{"formula": "Ir-Ni-Pd compound Ir4NiPd4", "sg": "Imm2", "xc": "HSE06 hybrid DFT", "volume [Å^3/atom]": 13.9}
{"formula": "Ba4Mg4As3PO2", "sg": "Amm2", "xc": "DFT (PBEsol)", "volume [Å^3/atom]": 22.9}
{"formula": "BaSiTe3", "sg": "P-1", "xc": "DFT (PBEsol)", "volume [Å^3/atom]": 34.8}
{"formula": "K2O4PTl", "sg": "I-42m", "xc": "r2SCAN meta-GGA", "volume [Å^3/atom]": 17.7}